Calculations on h-MgO (space group P63/mmc) with LDA yield a total energy with respect to the NaCl-type structure of 78.37 meV/atom.

With LDA, we obtain for GeTe (space group F4̄3m) (remark: doubtful: it includes the strain energy of another functional's geometry) a total energy with respect to the NaCl-type structure of 337.1 meV/atom.